Within r2SCAN, Cu2MgSiSe2S2 in Fmm2 is found to have an elastic constant (C44) of 38.0 GPa, an elastic constant (C55) of 40.6 GPa and an elastic constant (C66) of 18.3 GPa.